Simulation summary

Calculations on trigonal FeLiO₆Cl in P312 with LDA+U yield a hole mass (harmonic mean over directions) of 1.560 m_e and a largest spin moment on one atom of 1.906 μB.
With HISS, we obtain for trigonal Sc₂LaNSe₂ in P-3m1 a calculated band gap of 0.00 eV.
With AM05, we obtain for MoPd4 in R-3m a density of states within about 0.2 eV of the Fermi level of 1.331 states/eV per atom.
With DFT-HSE06, we obtain for monoclinic AuLiP₂ in C2/m a calculated band gap of 0.79 eV.
With DFT-r2SCAN, we obtain for Y2ZrScP2 in Immm (+0.8% biaxial strain in the (001) plane) a density of states within about 0.2 eV of the Fermi level of 1.075 states/eV per atom, an energy relative to the unstrained cell of 1.442 meV/atom and a mean in-plane stress, positive in tension of 1.317 GPa.
With rVV10, we obtain for orthorhombic HfSe₅ in Cmcm a volume of 26.9 Å³ per atom.
With GFN1-xTB (tight binding), we obtain for tetragonal AgCu₃Cl₄ in I-42m (+0.8% equibiaxial strain in (001)) (remark: without LO-TO splitting) a highest zone-center phonon of 250 cm⁻¹.
Calculations on orthorhombic ordered Hf₁.₅Ti₀.₅Sn in Fmm2 (in the unit cell of Hf₃TiGe₂) with DFT-PBEsol (remark: without LO-TO splitting) yield a highest zone-center phonon of 350 cm⁻¹.